Ru substitution for Ni at the coincidence-lattice interface between NiAl(110) and O-terminated α-quartz SiO2(0001), one solute atom per 1.74 nm², matched at 15:8 surface cells, rotated by 30°, SiO2 strained by 2.9% and 0.8% by r²SCAN (remark: not checked against measurements; an idealized interface, with no sites tried inside the SiO2; the partner has distorted) => minimum segregation energy over all sites, relative to a substitutional site in bulk NiAl (negative if bound) -0.35 eV
W-for-Ni substitution at the Σ5 (210)[001] symmetric tilt grain boundary in NiAl of CsCl type, one solute atom per 0.73 nm² by GGA-PBEsol (remark: not checked against measurements) => minimum segregation energy over all sites, relative to a substitutional site in bulk NiAl (negative if bound) -0.29 eV
Cl replacing Al at the coincidence-site interface joining the (110) face of NiAl to a graphene bilayer, one solute atom per 1.04 nm², matched at 9:20 surface cells, rotated by 30°, graphene strained by 0.8% and -1.2% by r2SCAN+rVV10 (remark: not checked against measurements; an idealized interface, with no sites tried inside the graphene; the solute relaxes over 1 Å off that site) => minimum segregation energy over all sites, relative to a substitutional site in bulk NiAl (negative if bound) -3.34 eV
Ti substituting for Al at the NiAl(110)/Ta-terminated WC-type TaN(0001) coincidence interface, substituting on the most open Al site, one solute atom per 1.51 nm², matched at 13:20 surface cells, rotated by 16.1°, TaN strained by 1.5% and -0.6% by r²SCAN (remark: not checked against measurements; an idealized interface, with no sites tried inside the TaN) => E_seg vs. substitutional solute in bulk NiAl (E_seg < 0: segregation favored) -0.03 eV